First-principles data

At the r2SCAN + a Boltzmann size-effect model level, InLu$_{2}$Ni$_{2}$ in Cmmm, No. 65 ((001) top surface, current along [100], single crystal, fully diffuse surfaces, setting with a < b) (remark: not checked against measurements; its bulk resistivity comes from a calculation that missed its lab check) shows a 295 K resistivity of a square nanowire, 5 nm × 5 nm cross-section of 19.3 micro-ohm cm, a 295 K resistivity of a square nanowire, 10 nm × 10 nm cross-section of 14.6 micro-ohm cm and a 295 K resistivity of a square nanowire, 20 nm × 20 nm cross-section of 12.3 micro-ohm cm. According to r2SCAN + a Boltzmann size-effect model, MoB in I41/amd (averaged over orientations, single crystal with fully diffuse surfaces) (remark: not checked against measurements; its bulk resistivity comes from a calculation that missed its lab check) has a 295 K resistivity of a square nanowire, 5 nm × 5 nm cross-section of 34.6 micro-ohm cm, a 295 K resistivity of a square nanowire, 10 nm × 10 nm cross-section of 23.8 micro-ohm cm, a 295 K resistivity of a square nanowire, 20 nm × 20 nm cross-section of 18.4 micro-ohm cm and a 295 K resistivity of a square nanowire, 50 nm × 50 nm cross-section of 15.3 micro-ohm cm. According to r2SCAN + a Boltzmann size-effect model, Ca$_{2}$CdPt$_{2}$ in Immm, No. 71 (grain-boundary-free, perfectly rough surfaces (p = 0), orientationally averaged) (remark: not checked against measurements; its bulk resistivity comes from a calculation that missed its lab check) has a 295 K resistivity of a square nanowire, 5 nm × 5 nm cross-section of 43.1 micro-ohm cm, a 295 K resistivity of a square nanowire, 10 nm × 10 nm cross-section of 26.9 micro-ohm cm, a 295 K resistivity of a square nanowire, 20 nm × 20 nm cross-section of 18.7 micro-ohm cm and a 295 K resistivity of a square nanowire, 50 nm × 50 nm cross-section of 13.9 micro-ohm cm.